Calculated properties

amorphous Si3N4 film surface with NH2 and NH site densities of 4.3 and 4.3 nm⁻², respectively, reaction N-H* + MoO2Cl2 → N-MoO2Cl* + HCl at a full inhibitor layer of hexafluoroacetylacetone (enol) (bound by Hhfac + NH2* → C5HO2F6* + NH3; 1.7 per nm²), A = 1.16 nm², P = 10 Pa by transition-state theory on r2SCAN+rVV10 (remark: not checked against measurements; its edge-sharing tetrahedra may be unusually reactive; one patch of a glass that a learned potential made; the slab has a lower form; with estimated vibrations) -> log10(r_net / s⁻¹) per site at 250 °C, competing reactions neglected -5.5, log10(r_net / s⁻¹) per site at 400 °C, competing reactions neglected -4.5, log10(r_net / s⁻¹) per site at 550 °C, competing reactions neglected -3.9
a-SiO2 (4.1 OH/nm²), reaction O-H* + SiMe3(NHSiMe3) → O-SiMe3* + SiMe3(NH2) (SiMe3(NHSiMe3) = hexamethyldisilazane), A = 1.45 nm², P = 10 Pa by transition-state theory on optB88-vdW//r2SCAN+rVV10 (remark: r2SCAN+rVV10 missed its lab check on sticking probabilities; one patch of a glass that a learned potential made; the reference surface relaxed to a lower form; the slab has a lower form) -> log10(r_net / s⁻¹) per site at 150 °C, competing reactions neglected 4.1, log10(r_net / s⁻¹) per site at 250 °C, competing reactions neglected 3.7, log10(r_net / s⁻¹) per site at 350 °C, competing reactions neglected 2.6, log10(r_net / s⁻¹) per site at 450 °C, competing reactions neglected 1.8
a-Al2O3 (7.2 OH/nm²), reaction C2H5O* + H2 → C2H6O + H* at a full inhibitor layer of iodoethane (bound by EtI + H* → C2H5* + HI; 4.5 per nm²), A = 1.11 nm², P = 10 Pa by transition-state theory on HSE06-D3(BJ)//r2SCAN+rVV10 (remark: r2SCAN+rVV10 missed its lab check on layers' densities and losses; a lower path may exist; one patch of a glass that a learned potential made; the slab has a lower form) -> log10(r_net / s⁻¹) per site at 150 °C, competing reactions neglected -17.3, log10(r_net / s⁻¹) per site at 250 °C, competing reactions neglected -13.5, log10(r_net / s⁻¹) per site at 350 °C, competing reactions neglected -11.0, log10(r_net / s⁻¹) per site at 450 °C, competing reactions neglected -9.2
bare Ru(0001) slab, reaction Hf(NEtMe)4 → Hf(NEtMe)3* + NEtMe* (Hf(NEtMe)4 = tetrakis(ethylmethylamido)hafnium) at a full inhibitor layer of 3-hexyne (bound by hexyne → C6H9* + ½ H2; 3.2 per nm²), A = 1.57 nm², P = 10 Pa by transition-state theory on optB88-vdW//r2SCAN+rVV10 (remark: not checked against measurements; from a constrained structure, not a true saddle; the final products' energy is unknown; the inhibitors move aside, over an unknown barrier; with estimated vibrations) -> log10(r_net / s⁻¹) per site at 150 °C, competing reactions neglected -49.9, log10(r_net / s⁻¹) per site at 250 °C, competing reactions neglected -41.7, log10(r_net / s⁻¹) per site at 350 °C, competing reactions neglected -36.1
a-HfO2 (6.7 OH/nm²), reaction Hf(NMe2)4 → HfC8H24N4(H)* (in which the surface's O-H bond parts, with what it took from the surface in brackets; Hf(NMe2)4 = tetrakis(dimethylamido)hafnium) at a full inhibitor layer of butylamine (bound by BuNH2 + OH* → C4H10N* + H2O; 4.2 per nm²), less one molecule per cell,, A = 1.19 nm², P = 10 Pa by transition-state theory on optB88-vdW//r2SCAN+rVV10 (remark: not checked against measurements; from a constrained structure, not a true saddle; one patch of a glass that a learned potential made; the product can fall back, so it assumes a further step that takes 1 s; the top may be a constrained point on the way into the layer; with estimated vibrations) -> log10(r_net / s⁻¹) per site at 150 °C, competing reactions neglected -9.8, log10(r_net / s⁻¹) per site at 250 °C, competing reactions neglected -11.9, log10(r_net / s⁻¹) per site at 350 °C, competing reactions neglected -13.3
bare W(110), reaction Mo(cht)(CO)3 → C10H7MoO3* + H* (by C-H scission; Mo(cht)(CO)3 = tricarbonyl(cycloheptatriene)molybdenum) at a full inhibitor layer of bis(dimethylamino)dimethylsilane (bound by SiMe2(NMe2)2 → SiC4H12N* + C2H6N*; 1.3 per nm²), less one molecule per cell,, 1.48 nm² cell, gas at 10 Pa by transition-state theory on optB88-vdW//r2SCAN+rVV10 (remark: not checked against measurements; assumes that the H is carried off; with estimated vibrations) -> log10(r_net / s⁻¹) per site at 150 °C, competing reactions neglected 4.1, log10(r_net / s⁻¹) per site at 250 °C, competing reactions neglected 4.1, log10(r_net / s⁻¹) per site at 350 °C, competing reactions neglected 4.1
bare Cu(111), reaction [C4H9S]* + HfCp2Cl2 → Cl* + [C4H9S]Hf(C5H5)2Cl (HfCp2Cl2 = dichlorobis(cyclopentadienyl)hafnium) at a full inhibitor layer of butanethiol (bound by BuSH → C4H9S* + ½ H2; 6.1 per nm²), less one molecule per cell,, 1.48 nm² cell, gas at 10 Pa by transition-state theory on rev-vdW-DF2//r2SCAN+rVV10 (remark: not checked against measurements; an inhibitor lifts off the surface, over an unknown barrier; from a constrained structure, not a true saddle; the final products' energy is unknown; with estimated vibrations) -> log10(r_net / s⁻¹) per site at 150 °C, competing reactions neglected -35.7, log10(r_net / s⁻¹) per site at 250 °C, competing reactions neglected -29.1, log10(r_net / s⁻¹) per site at 350 °C, competing reactions neglected -24.6